Simulation summary

Calculations on TaNbSi2P2 (P4mm) with PET-OMAD-S (machine-learned potential) yield an elastic constant C44 of 97.49 GPa, a Poisson's ratio (Hill average) of 0.232, a longitudinal speed of sound in a polycrystal of 6.595 km/s, a transverse speed of sound in a polycrystal of 3.895 km/s and an elastic Debye temperature of 523.0 K.
With SevenNet-0 (machine-learned potential), we obtain for TiNbGe<sub>2</sub>As<sub>2</sub> (P4mm) an elastic constant C44 of 31.01 GPa, a Poisson's ratio (Hill average) of 0.340, a longitudinal speed of sound in a polycrystal of 5.126 km/s, a transverse speed of sound in a polycrystal of 2.525 km/s and an elastic Debye temperature of 327.0 K.
With MACE-MPA-0 (machine-learned potential), we obtain for Cd<sub>6</sub>STe<sub>5</sub> (P-3m1) an elastic constant C44 of 18.97 GPa, a Poisson's ratio (Hill average) of 0.336, a longitudinal speed of sound in a polycrystal of 3.160 km/s, a transverse speed of sound in a polycrystal of 1.572 km/s and an elastic Debye temperature of 173.8 K.
Calculations on B5AlP4As2 (P3m1) with PET-MAD-S 1.6 (machine-learned potential) yield an elastic constant C44 of 83.09 GPa, a Poisson's ratio (Hill average) of 0.185, a Vickers hardness (empirical estimate) of 15.59 GPa, a longitudinal speed of sound in a polycrystal of 8.594 km/s, a transverse speed of sound in a polycrystal of 5.344 km/s and an elastic Debye temperature of 735.0 K.